DFT results

When a sheet of HfSSe is calculated with DFT (LDA), the calculated band gap is 0.54 eV. When Au2SrBaSi2 (P-6m2, #187) ((2,2) superlattice) is calculated with DFT-r2SCAN, the calculated band gap is 0.00 eV. When MoNbN (P4/nmm, #129) is calculated with OFR2, the calculated band gap is 0.00 eV. We ran HSE12s on Ag2BaSbAs (I4mm, #107) ((1,1) superlattice) and found that its calculated band gap is 0.00 eV.